DFT results

r2SCAN+rVV10 run on C₁₅H₁₀F₃N₅O₂ [P1̄] finished: volume = 9.9 Å³ per atom
r2SCAN+rVV10 run on C₁₃H₁₀ClN₃OS [P1̄] finished: quadrupole coupling size (S) = 33.6 MHz, highest NQR line (S) = 19.0 MHz, field gradient Vzz (Cl) = 35.0 ×10²¹ V/m², field gradient's asymmetry (Cl) = 0.10, quadrupole coupling size (Cl) = 69.2 MHz, highest NQR line (Cl) = 34.7 MHz
r2SCAN run on BaSrCuGe3 [Fmmm] finished: electrons per atom (filled shells, Ba 5p) = 6.0, band centre from the Fermi level (filled shells, Ba 5p) = -13.68 eV, electrons per atom (filled shells, Cu 3d) = 9.8, band centre from the Fermi level (filled shells, Cu 3d) = -3.21 eV, electrons per atom (filled shells, Ge 4s) = 1.5, band centre from the Fermi level (filled shells, Ge 4s) = -8.67 eV
r2SCAN run on Y₃BS₆ [Cmc2₁] finished: mean electron effective mass = 0.90 electron masses
r2SCAN run on ZnAg₂SrF₈ [P1̄] finished: Neel temperature = 13 K, mean field temperature = 38 K, Curie Weiss temperature = -32 K
r2SCAN run on AlWGe [P3₂12] finished: nearest neighbours (Al–Ge) = 2.61 Å, nearest neighbours (W–Ge) = 2.63 Å
r2SCAN+rVV10 run on Bi₆In₁₂Mg [R3̄m] finished: volume = 28.5 Å³ per atom
r2SCAN+rVV10 run on TlCsGeBr₂Cl₂ [I4mm] finished: distance to the next valence band = 1.88 eV
r2SCAN run on AlInPt₂ [Pmmm] finished: unscreened plasma energy of free electrons = 6.60 eV, least unscreened plasma energy over polarisations = 5.38 eV, lowest plasmon = 18.14 eV, plasmonic quality −ε1/ε2 at 633 nm = 0.43, sunlight absorbed by an opaque piece = 36 %, daylight through a 10 nm film = 28 %
r2SCAN run on RuY₅ [P4/mmm] finished: permittivity at 633 nm (ε1) = -0.80, permittivity at 633 nm (ε2) = 16
r2SCAN run on V3NiAu [I4mm] finished: net magnetic moment = 0.00 μB per atom
r2SCAN run on IrPSe [P21/c], 193Ir Mössbauer spectrum finished: isomer shift against Ir metal (Ir) = 0.11 mm/s